| formula | symmetry | case | method | result |
|---|---|---|---|---|
| AgCuNiSn | No. 216 | biaxial ε∥ = +1.5%, (001) plane | PET-MAD-S 1.6 (machine-learned potential) | energy relative to the unstrained cell 0.748 meV/atom; mean in-plane stress, positive in tension 0.617 GPa |
| Al2PAs | R3m | -1% biaxial strain in the (0001) plane | SevenNet-l3i5 (machine-learned potential) | energy relative to the unstrained cell 2.398 meV/atom; mean in-plane stress, positive in tension -1.747 GPa |
| NaMgAs | P4/nmm | -0.5% uniaxial strain along [100] | PBEsol | energy relative to the unstrained cell 0.173 meV/atom; uniaxial stress, positive in tension -0.380 GPa |
| GePbSi14 | No. 111 | biaxial ε∥ = +2%, (100) plane | PET-MAD-S 1.6 (machine-learned potential) | energy relative to the unstrained cell 7.148 meV/atom; mean in-plane stress, positive in tension 2.600 GPa |